DFT results

At the GGA-PBEsol level, the band of the Hf-O stretch of OH bonded to Ga and Hf (mixed with the skeletal bend at Ga bonded to two C and two O; one mode per cell) at the reacting site after the step Hf-O-H* + GaMe3 → Hf-O-GaMe2* + CH4 (earlier: HfCl4 binds at O-H and loses Cl as HCl, then H2O replaces the grafted group's Cl with OH, releasing HCl (three times)) on α-cristobalite SiO2(101) with 4.9 single silanols per nm² (1.6 nm² cell) (remark: not checked against measurements; the product may have lower forms) shows an infrared intensity I⊥ (per cell, field perpendicular to the surface plane) of 5.5 km/mol.